Hf6C5 in C2/m, neutral Hf vacancy defect (Vac_Hf) (site 1 of 2), 33-atom supercell / DFT (r2SCAN) / density of states within about 0.4 eV of the Fermi level: 0.227 states/eV per atom
Y2O3 in P6/mmm, neutral Y vacancy, 30-atom cell / DFT (PBEsol) / net spin moment of the cell: 2.986 μB / largest spin moment on one atom: 0.167 μB
WMoAl10 in P312, Ga substituting for Al (site 2 of 5), 1 in 30 / DFT (PBE) / substitution energy: 0.42 eV
TiAl in C2/m, (001) surface, 13.0 Å film / DFT (PBEsol) / mean distance to the nearest neighbour: 2.722 Å / distance between the film's outermost nuclei: 10.85 Å / shortest distance between two atoms: 2.704 Å
YTeF in R-3m / DFT (PBE) / theoretical widest gap near the Fermi level: 0.307 eV / theoretical gap between filled and empty levels: 0.307 eV
1T-HfSe2 in P-3m1 / DFT (LDA) / energy of formation: -1.33 eV/atom
(100) RhIr3 surface in I4/mmm, 7.6 Å thick film / DFT (PBE) / work function: 5.46 eV
Al2ZnO4 spinel / DFT (PBE) / theoretical widest gap near the Fermi level: 4.043 eV / theoretical gap between filled and empty levels: 4.043 eV